[r2SCAN] YbPt₃Ga₂ [P6/mmm, No. 191]: calculated E_gap = 0.00 eV
[r2SCAN] Ca3Pd2Zn2P4 [P-3m1]: unscreened plasma energy of the conduction electrons = 3.79 eV, smallest principal Drude plasma energy ħω_p = 0.35 eV, lowest bulk plasmon energy = 1.55 eV, transparency bandwidth above the plasmon resonance = 0.00 eV, fraction of incident sunlight absorbed by an opaque specimen = 60 %, T_vis of a 10 nm film = 52 %
[r2SCAN] Ti₄AlC₂P [P6̄m2, No. 187]: average Ti Bader charge = 1.54 e, average Al Bader charge = -0.83 e, average C Bader charge = -2.02 e, average P Bader charge = -1.30 e
[r2SCAN+rVV10] ordered K₂.₅Li₀.₅Bi [P6₃/mmc, No. 194]: EFG V_zz (Li) = -0.29 ×10²¹ V/m², Li quadrupolar asymmetry parameter η_Q = 0.00, magnitude of the Li quadrupole coupling constant = 0.277 MHz, highest Li NQR frequency = 0.138 MHz, EFG V_zz (Bi) = -3.54 ×10²¹ V/m², Bi quadrupolar asymmetry parameter η_Q = 0.00
[r2SCAN] Ba₂Pt₂In₃Sn [Cm, No. 8]: occupation n_5p per In atom = 2.3, normalized first moment of the occupied In 5p projected density of states about E_F = -2.68 eV, occupation n_5s per Sn atom = 1.5, normalized first moment of the occupied Sn 5s projected density of states about E_F = -7.35 eV, occupation n_5p per Sn atom = 3.0, normalized first moment of the occupied Sn 5p projected density of states about E_F = -2.81 eV
[r2SCAN] NbNi₅Cu₂ [I4/mmm, No. 139]: EFG V_zz (Nb) = -0.63 ×10²¹ V/m², Nb quadrupolar asymmetry parameter η_Q = 0.00, magnitude of the Nb quadrupole coupling constant = 4.85 MHz, highest Nb NQR frequency = 0.808 MHz, EFG V_zz (Cu) = -0.19 ×10²¹ V/m², Cu quadrupolar asymmetry parameter η_Q = 0.00
[r2SCAN] Y₃Ag₂Al₄ [C2/m, No. 12]: modulus of rigidity = 51.9 GPa, elastic modulus = 128 GPa, Poisson coefficient = 0.23, ρ_calc = 5.06 g/cm3, bulk modulus = 77.1 GPa, universal elastic anisotropy (A_U) = 0.24
[r2SCAN] TiRh₂Cd [P4/mmm, No. 123]: electronic DOS at the Fermi energy = 0.17 per eV per atom
[r2SCAN+rVV10 shifted to the HSE06 gap] ZrSeS [Pmn2₁, No. 31]: refractive index in the long-wavelength limit = 3.02, optical permittivity ε_opt = 9.13, real part of the complex refractive index at 589 nm = 4.09, long-wavelength Δn = 0.540, birefringence at 589 nm = 1.435, threshold energy for direct absorption of 1 per micrometer = 1.98 eV
[r2SCAN] YTa₄C₄ [I4/m, No. 87]: average Y Bader charge = 1.59 e, average Ta Bader charge = 1.63 e, average C Bader charge = -2.03 e
[r2SCAN] Sr₂PtZn₆ [P3̄m1, No. 164]: abs. cross section per particle volume (small sphere in water, 400–700 nm) = 21 μm²/μm³, abs. cross section per particle volume (small sphere in water, 700–1350 nm) = 4.0 μm²/μm³
[r2SCAN+rVV10] MnInAlSe4 [I-4]: modulus of rigidity = 17.5 GPa, elastic modulus = 45.4 GPa, Poisson coefficient = 0.29, ρ_calc = 4.60 g/cm3, bulk modulus = 36.5 GPa, universal elastic anisotropy (A_U) = 1.3